- K5H4F in R-3m, +1.2% [0001]/[11-20] shear strain: DFT-r2SCAN lowest Γ-point phonon frequency excluding acoustic modes (imaginary reported as negative) 50.77 cm-1
- wurtzite GaN in P63mc, +1% biaxial strain in the (10-10) plane: GFN1-xTB (tight binding) lowest Γ-point phonon frequency excluding acoustic modes (imaginary reported as negative) 97.64 cm-1
- GaAsSe4 in P-42c: r2SCAN+D3(BJ) lowest Γ-point phonon frequency excluding acoustic modes (imaginary reported as negative) 46.68 cm-1
- KNaAg2C4N4 in P2/m, at 6 GPa: PET-OMat-S (machine-learned potential) lowest Γ-point phonon frequency excluding acoustic modes (imaginary reported as negative) 25.56 cm-1
- hafnium zirconate in Pc, biaxial ε_∥ = +0.5%, (001) plane: DFT-PBEsol lowest Γ-point phonon frequency excluding acoustic modes (imaginary reported as negative) 123.2 cm-1, average electronic part of the relative permittivity 5.329, directionally averaged long-wavelength refractive index 2.308
- GaAl2PAs2 in P3m1, 4 GPa: DFT-PBEsol lowest Γ-point phonon frequency excluding acoustic modes (imaginary reported as negative) 55.00 cm-1, Tr(κ_L)/3 at 300 K 29.47 W m-1 K-1, κ_lat ⊥ c at 300 K 32.95 W m-1 K-1, c-axis lattice thermal conductivity at 300 K 22.52 W m-1 K-1, average lattice thermal conductivity of the isotopically pure crystal at 300 K 29.75 W m-1 K-1
- RhPt in P4/mmm: DFT (LDA) lowest Γ-point phonon frequency excluding acoustic modes (imaginary reported as negative) 165.8 cm-1
- ZnCdSn2P3As in P1: DFT-r2SCAN lowest Γ-point phonon frequency excluding acoustic modes (imaginary reported as negative) 65.70 cm-1